First-principles data

CuPt2Hf (Pmmn) by MACE-MPA-0 (machine-learned potential) → bulk modulus B 194 GPa
Nb2Al2C3 (C2/m) by r2SCAN meta-GGA → bulk modulus B 195 GPa
RuYSi (P4/nmm) by PET-OMAD-S (machine-learned potential) → bulk modulus B 102 GPa
Mn3TiLa2B4 (C222) by MACE-MPA-0 (machine-learned potential) → bulk modulus B 94 GPa
SrCaMgPBi (Cmc2_1) by SevenNet-l3i5 (machine-learned potential) → bulk modulus B 30 GPa
AlGaIn2O6 (R-3) by SevenNet-0 (machine-learned potential) → bulk modulus B 138 GPa
CuPt2Co (R3m) by EAM (force field) → bulk modulus B 193 GPa
Pd4PtFe5 (P4/mmm) by PET-OMat-S (machine-learned potential) → bulk modulus B 149 GPa
CuMgP (P6_3/mmc) by HSE06 hybrid DFT → bulk modulus B 88 GPa
Ti6Co2NiPd3 (Cmmm) by r2SCAN meta-GGA → bulk modulus B 175 GPa
TiCrIrZn (F-43m) by r2SCAN meta-GGA → bulk modulus B 185 GPa
Ca3PClBr2 (P4/mmm) by PBEsol+D3(BJ) → bulk modulus B 44 GPa
YSi2TaO8 (I-4m2) by MACE-MPA-0 (machine-learned potential) → bulk modulus B 194 GPa
Cu2Pd4CaSr3Ge6 (Cm) by PET-OMat-S (machine-learned potential) → bulk modulus B 63 GPa
SnAgMg (F-43m) by DFT (PBEsol) → bulk modulus B 64 GPa
Ag2BeI4 (I-42m) by DFT (PBEsol) → bulk modulus B 18 GPa
Ga2Al2InP3As2 (Cm) by PET-MAD-S 1.6 (machine-learned potential) → bulk modulus B 70 GPa
Pt3PdTe3Se5 (R3) by r2SCAN meta-GGA (remark: doubtful: differences from other cells or methods may come from unequal k-meshes, smearings or other settings) → bulk modulus B 100 GPa
Al4AgCo2Ir (R-3m) by DFT (PBEsol) → bulk modulus B 177 GPa
Zn4CaSr3O8 (Pm) by MACE-MPA-0 (machine-learned potential) → bulk modulus B 84 GPa
Ga2RuSc6 (P-62m) by DFT (PBEsol) → bulk modulus B 79 GPa
Sc2Au4ZnGa (R-3m) by PET-OMat-S (machine-learned potential) → bulk modulus B 106 GPa
Rh4IrV (Cmmm) by r2SCAN meta-GGA → bulk modulus B 288 GPa
Sc6Co3As2P (C2) by SevenNet-0 (machine-learned potential) → bulk modulus B 103 GPa